Ag2ZnSnS4 in I-42m, neutral S vacancy, S-rich / DFT-r2SCAN / energy of formation with atoms fixed at their unrelaxed positions: 2.71 eV / change in net magnetic moment: 0.0 Bohr magnetons
calcium thiogallate in No. 70, S vacancy, Wyckoff position 32h (0.0, 0.25, 0.67) / DFT-HSE06 (remark: further charges may be stable) / E(2+/0) - E_VBM: 1.77 eV / E_CBM - E(2+/0): 2.18 eV / E(0/-) - E_VBM: 3.15 eV / E_CBM - E(0/-): 0.80 eV / E(-/2-) - E_VBM: 3.26 eV / E_CBM - E(-/2-): 0.69 eV
aluminum nitride, complex of Be at the Al position and Li at the Al position / DFT-HSE06 (remark: another spin is within 0.1 eV) / total magnetisation (charge state +1): 2 Bohr magnetons / total magnetisation (charge state 0): 3 Bohr magnetons
Ca2Sb2S5 in No. 14, (10-1) surface plane, top layer Sb2S, then S, from the bulk band edges / r²SCAN+rVV10 / ionization potential (IP): 5.53 eV
Bi2ZnZrO6 in No. 146, O vacancy, on the 9b lattice site at 0.1, 0.73, 0.28 / DD-RSH-CAM (remark: further charges may be stable) / E(2+/0) - E_VBM: 3.14 eV / E_CBM - E(2+/0): 1.71 eV / E(0/2-) - E_VBM: 3.61 eV / E_CBM - E(0/2-): 1.24 eV
CsVF4 in No. 13, (10-1) surface plane, top layer half a layer of Cs2F2, then 3 F, from the bulk band edges / r²SCAN+U / ionization potential (IP): 4.21 eV
Ba3AgBiO6 in No. 167, (11-20) surface plane, top layer Ba2O2, then Ba / DFT-r2SCAN / half the trace of the surface stress tensor (tensile positive): 0.6 N/m
Li8PbO6 in R-3, Pb on Li's site, site 6c at 0 0 0.35 / r²SCAN with HSE06 band edges (remark: further charges may be stable) / 0–0 transition energy for electron capture starting from charge state +2: 2.05 eV / reorganization energy for electron capture by the q = +2 defect: 0.99 eV / mean phonon energy ħω for electron capture at q = +2: 60 meV / lower limit on the Huang–Rhys factor for electron capture by a center of charge +2: 16.4 / classical CC-diagram barrier to nonradiative electron trapping by a defect of charge +2: 0.29 eV / emission maximum assuming radiative electron capture by a center of charge +2: 1.07 eV
baddeleyite-type hafnium oxide, complex of W at the Hf position and Zr at the Hf position / DFT-HSE06 / binding energy Eb (Fermi level at the host's own trapped hole's level, positive if bound): 0.02 eV / binding energy Eb (EF = Ev + Eg/2, positive if bound): 0.01 eV / binding energy Eb (neutral pair from neutral constituents, positive if bound): 0.01 eV
AgNb2PS10 in No. 15 / r²SCAN+rVV10 / center-to-center distance between adjacent layers in the bulk: 12.03 Å / shortest distance between atoms in adjacent layers: 3.24 Å
m-zirconia, complex of Ga at the Zr position and Ge at the Zr position / DFT-HSE06 (remark: the host may rearrange around Ga_Zr–Ge_Zr(+1)) / total magnetisation (charge state +1): 2 Bohr magnetons
Sn2TeSe6 in C2/m, Se on Sn's site, in the growth that favours it most / r²SCAN+rVV10 with HSE06 band edges (remark: further charges may be stable) / defect formation energy at the valence band maximum (q = 0): 0.62 eV
cadmium telluride, complex of Ag at the Cd position and P at the Te position / DFT-HSE06 / binding energy Eb ((Ag_Cd-P_Te)′ formed from Ag_Cd× + P_Te′, positive if bound): 0.13 eV / binding energy Eb ((Ag_Cd-P_Te)′′ formed from Ag_Cd′ + P_Te′, positive if bound): -0.54 eV
strontium orthogermanate in No. 70, Ge self-interstitial, at the chemical potential limit most favorable to the defect / r²SCAN with HSE06 band edges (remark: further charges may be stable) / defect formation energy at the valence band maximum (q = +4): -5.31 eV / defect formation energy at the valence band maximum (q = +3): -3.11 eV / defect formation energy at the valence band maximum (q = +2): -2.43 eV / defect formation energy at the valence band maximum (q = +1): 1.35 eV / defect formation energy at the valence band maximum (q = 0): 3.91 eV
double perovskite Sr2CaMoO6, (010) surface plane, top layer O, then O and Sr, from the bulk band edges / DFT-r2SCAN / CBM depth below vacuum: 3.78 eV
CdGa4Sb4Se in No. 160, (01-120) surface plane, top layer CdGa4Sb4, then Se, from the bulk band edges / DFT-HSE06 / ionization potential (IP): 4.86 eV
Zr0.625Hf0.375SiO4 in No. 141, random substitutional alloy / DFT-HSE06 / conduction band edge near k = (0.53, 0.43, 0.47) relative to the VBM: 6.60 eV / Ec(k) − E_VBM at zone-boundary k = (0.5, 0.5, 0): 6.60 eV / conduction band edge near k = (0, 0, 0.16) relative to the VBM: 6.91 eV
α-quartz silica, complex of F at the O position and Hf at the Si position / DFT-HSE06 / E(+/-) - E_VBM: 5.17 eV / E_CBM - E(+/-): 2.61 eV
CuAu-ordered GaAlAs2, Al vacancy / r²SCAN with HSE06 band edges (remark: further charges may be stable) / E(+/-) - E_VBM: 0.57 eV / E_CBM - E(+/-): 1.27 eV / E(-/2-) - E_VBM: 0.64 eV / E_CBM - E(-/2-): 1.20 eV / E(2-/3-) - E_VBM: 1.15 eV / E_CBM - E(2-/3-): 0.70 eV
Zn3(AsO4)2 in P21/c, (001) surface, ending in half a plane of Zn over O / DFT-r2SCAN / Zn surface-atom displacement along the outward normal, referenced to the slab center: -1.02 Å
orthorhombic lanthanum cuprate, (110) surface plane, top layer Cu, then La and, on the other side, top layer La, then O / DFT-r2SCAN / avg. surface energy γs: 1.10 J/m² / depth of empty surface states below the conduction band minimum: 0.48 eV / isotropic part of the mean tensile surface stress: 0.1 N/m
AgCuAl2Te4 in No. 121, H in an interstitial position / DFT-HSE06 / E(+/-) - E_VBM: 0.45 eV / E_CBM - E(+/-): 1.04 eV
zinc azide in No. 5, (20-1) surface plane, top layer half a layer of N, then N / DFT-r2SCAN / occupied surface-state energy relative to the VBM: 0.77 eV / depth of empty surface states below the conduction band minimum: 0.33 eV / half the trace of the surface stress tensor (tensile positive): 0.0 N/m
CuIrSiS4 in No. 74, (011) surface plane, top layer half a layer of Ir, then Cu / DFT-r2SCAN / Ir surface-atom displacement along the outward normal, referenced to the slab center: -0.17 Å
Y3GaS6 in No. 36, Y vacancy, on the 8b lattice site at 0.18, 0.4, 0.09 / r²SCAN with HSE06 band edges (remark: further charges may be stable) / E(3+/+) - E_VBM: 0.59 eV / E_CBM - E(3+/+): 2.50 eV / E(+/-) - E_VBM: 1.10 eV / E_CBM - E(+/-): 2.00 eV / E(-/3-) - E_VBM: 1.69 eV / E_CBM - E(-/3-): 1.41 eV
BN in F-43m, Co migration by the interstitial mechanism, zinc-blende, charge +1, unpaired electrons: 2 / DFT-HSE06 / energy barrier for three-dimensional migration: 1.55 eV
Rb2NaCoF6 in No. 71, (011) surface plane, top layer half a layer of Na, then Rb, from the bulk band edges / r²SCAN+U / ionization potential (IP): 5.93 eV
rutile GeO2 in P42/mnm, N on O's site next to Si on Ge's site / DFT-HSE06 / metastable E(3+/2+) - E_VBM: 1.41 eV / metastable E_CBM - E(3+/2+): 2.33 eV / metastable E(2+/+) - E_VBM: 0.87 eV / metastable E_CBM - E(2+/+): 2.87 eV / metastable E(+/0) - E_VBM: 0.12 eV / metastable E_CBM - E(+/0): 3.62 eV
Mg4TeSe2S in P-4m2, Te vacancy / DFT-HSE06 (remark: further charges may be stable) / E(2+/0) - E_VBM: 1.28 eV / E_CBM - E(2+/0): 1.58 eV / E(0/-) - E_VBM: 2.51 eV / E_CBM - E(0/-): 0.35 eV
BaFeN2 in No. 64, (010) surface plane, top layer Ba, then 2 N, from the bulk band edges / DFT-HSE06 (remark: The ionisation energy lies outside the usual range, so it may be wrong) / CBM depth below vacuum: 0.26 eV
NiO2 in P63mc, (0001) surface, ending in O over Ni, from the bulk band edges / DFT-HSE06 / CBM depth below vacuum: 6.94 eV
Ba2CaF6 in Immm, K on Ba's site / r²SCAN with HSE06 band edges (remark: further charges may be stable) / E(0/-) - E_VBM: 1.54 eV / E_CBM - E(0/-): 7.11 eV